DFT results

When Mg on Al's site in LiAlSi2O6 (C2/c) is calculated with r2SCAN with HSE06 band edges (remark: further charges may be stable), the FWHM at 300 K of the luminescence from electron capture by a centre of charge 0 is 0.88 eV.
We ran r2SCAN with HSE06 band edges on substitutional molybdenum on the titanium site (Mo_Ti) in tetragonal BaTiO₃ (P4mm) (remark: further charges may be stable; By its imaginary polar vibration the perfect crystal would distort at 0 K, and these numbers are for the undistorted form) and found that its emission linewidth at 300 K for hole capture by the +1 charge state is 0.64 eV.
We ran r2SCAN with HSE06 band edges on substitutional magnesium on the neodymium site (Mg_Nd) in NdSF (P4/nmm) (remark: further charges may be stable) and found that its FWHM at 300 K of the luminescence from electron capture by a centre of charge 0 is 0.48 eV.
We ran r2SCAN+rVV10 with HSE06 band edges on the palladium self-interstitial (Pdᵢ) in PdSeO₃ (P2₁/m) and found that its FWHM at 300 K of the luminescence from electron capture by a centre of charge +1 is 0.38 eV.
We ran r2SCAN with HSE06 band edges on substitutional erbium on the zirconium site (Er_Zr) in hafnium zirconium oxide Hf₇ZrO₁₆ (P1) and found that its FWHM at 300 K of the luminescence from electron capture by a centre of charge 0 is 0.63 eV.
When substitutional niobium on the titanium site (Nb_Ti) in copper magnesium titanium sulfide Cu₂MgTiS₄ (I4̄2m) is calculated with r2SCAN with HSE06 band edges (remark: further charges may be stable), the emission linewidth at 300 K for hole capture by the 0 charge state is 0.26 eV.
When substitutional chromium on the zirconium site (Cr_Zr) in barium platinum zirconium oxide Ba₂PtZrO₆ (Fm3̄m) is calculated with r2SCAN with HSE06 band edges (remark: further charges may be stable), the FWHM at 300 K of the luminescence from electron capture by a centre of charge 0 is 0.47 eV.
When W on Sb's site in LaSb3O9 (Cmcm) (site 8f at 0 0.38 0.59) is calculated with r2SCAN with HSE06 band edges (remark: further charges may be stable), the emission linewidth at 300 K for hole capture by the 0 charge state is 0.66 eV.